Simulation summary

Calculations on BeYKF6 [P21/m] with G0W0 with spin-orbit coupling yield a computed band gap of 12.4 eV.
Calculations on BaCa2MgSi2O8 [P-3] with HSE06 hybrid DFT yield a computed band gap of 6.9 eV.
Calculations on Rb2Te2 [Pbam] with HSE06 hybrid DFT yield a computed band gap of 1.6 eV.
With r2SCANh, we obtain for IrFeCa2O6 [P21/c] a computed band gap of 1.1 eV.
With HSE06 hybrid DFT, we obtain for YIn3N4 [Cm] a computed band gap of 1.3 eV.
With HSE06 hybrid DFT, we obtain for Be2TeSe [P-4m2] a computed band gap of 2.6 eV.
With HSE06 hybrid DFT, we obtain for CeK2Te3O12 [R-3m] a computed band gap of 3.5 eV.
Calculations on orthorhombic Sr2Si [Pnma] (start: HSE06) with GW (G₀W₀@HSE06) yield a computed band gap of 1.0 eV.
Calculations on InGeSe [R-3m] with HSE06 with spin-orbit coupling yield a computed band gap of 0.8 eV.
Calculations on CaO3 [P-421m] with HSE06 hybrid DFT yield a computed band gap of 5.0 eV.
Calculations on Rb2ThAs2O8 [P21/c] with r2SCAN+rVV10 yield a computed band gap of 5.0 eV.
With GGA-PBEsol, we obtain for B1 TiC a computed band gap of 0.0 eV.